First-principles data

formula  space group  system  method  remark  result
Ga2AuZnBa  Imm2, orthorhombic  -  HSE06  -  cell volume per atom 22.7 Å^3/atom
In6PSb5  C222, orthorhombic  external pressure of 1.5 GPa  r2SCAN  -  lattice constant a 6.382 Å; unit cell dimension b 19.12 Å; cell length c 6.385 Å; ρ 5.664 g/cm3; average nearest-neighbor distance ⟨dNN⟩ 2.707 Å; minimum first-shell coordination distance d_min of In 2.586 Å
SnV4N2Se  P-6m2, hexagonal  -  PBEsol  -  heat of formation -0.81 eV/atom
Cd5Se3Te2  R3m, rhombohedral  under uniaxial strain of +1.5% in the [0001] direction  HSE06  without LO-TO splitting  highest phonon wavenumber at q = 0 (without LO–TO splitting) 192 cm-1
Zn3CdSeTe3  Amm2, orthorhombic  +0.5% equibiaxial strain in (010)  LDA  -  strain energy per atom 0.415 meV atom⁻¹; half-trace of the in-plane stress tensor (compression negative) 0.490 GPa
Ga2CuNiCo  P3m1, trigonal  -  OFR2  -  cell volume per atom 12.9 Å^3/atom
Rh4Nb4SbAs3  P-43m, cubic  -  optB88-vdW  -  heat of formation -0.31 eV/atom
HfAuIn  F-43m  +2% biaxial strain in the (001) plane, other dimensions held  PET-OMat-S (machine-learned potential)  -  strain energy per atom 13.23 meV atom⁻¹; half-trace of the in-plane stress tensor (compression negative) 4.499 GPa